Computed values

| formula | system | theory | remark | transition-state energy relative to the gas-phase reactant [eV] |
|---|---|---|---|---|
| reaction Rh(EtCp)(chd)* → Rh(cyclo[C(CHCH3)CHCHCHCH])(chd)* + H* on Rh(111) precovered with 1.3 (EtCp) per nm² | 1.57 nm² cell, chd: 1,3-cyclohexadiene | r2SCAN+rVV10//rev-vdW-DF2 | the same calculation in rev-vdW-DF2 missed its lab check on clean surfaces' barriers; any barrier to entering the layer is left out; the slab's lower magnetic state isn't used | -1.17 |
| (CH3)2NNH2* → N(CH3)2* + NH2* on Mo(110) precovered with 10.7 F atoms/nm² | 1.12 nm² of surface per periodic cell | rev-vdW-DF2 | this method missed its lab check on clean surfaces' barriers; the layer has a lower arrangement that the search missed; the layer rearranges into a higher form than its reference, and a lower one may exist; any barrier to entering the layer is left out | -1.46 |
| reaction N$_2$H$_4$* → NH$_2$NH* + H* on Ru(10-15) precovered with 1.2 DMPD per nm² | 1.69 nm² cell, dmpd: 2,4-dimethylpentadienyl | rev-vdW-DF2 | this method missed its lab check on clean surfaces' barriers; any barrier to entering the layer is left out | -1.09 |